Simulation summary

Compound	Functional	Remark	ΔE of reaction with adsorbates at infinite separation [eV]
splitting of MoO(OH)I2* into co-products MoOI2* and OH* on the (111) face of molybdenum	rev-vdW-DF2	this method puts whole depositions too far uphill; a bond is so stretched that an adsorbate may be little more than its pieces	0.11
dissociation of adsorbed cyclo[CH(O)CH2CH2CHCHCH2CH2CH] into cyclo[CCH2CH2CH(O)CHCH2CH2CH]* and H* on Ru(0001)	r²SCAN+rVV10//rev-vdW-DF2	not checked against measurements	-0.50